Simulation summary

α-cristobalite SiO2(101) surface with 4.9 single silanol groups per nm², band of the symmetric C-H stretch of CH3 bonded to O (one mode per cell) at the reacting site after the step O-H* + Hf(MeCp)2Me(OMe) → O-Hf(MeCp)Me(OMe)* + MeCpH, 1.6 nm² cell | DFT (PBEsol) (remark: such values missed their lab check in r2SCAN+rVV10; the product may have lower forms) | harmonic normal-mode frequency: 2915 cm^-1
clean Ru(0001) surface, band of the C-O stretch of O bonded to C and Ru (one mode per cell) at the reacting site after the step CoCp(CO)2 → Co(C5H5)(CO)* + CO*, 1.0 nm² cell | DFT (PBEsol) (remark: such values missed their lab check in r2SCAN+rVV10; the product may have lower forms) | harmonic normal-mode frequency: 1451 cm^-1
HfO2 [Pca2_1], Ta-C pair (Ta_Hf–C_O), charge +3, at a 3-fold site of O, C1 symmetry, local vibrational mode: the only one | HSE06 at r²SCAN's lattice (remark: its lab check passed, but had no case like this) | mode frequency (harmonic): 1001 cm^-1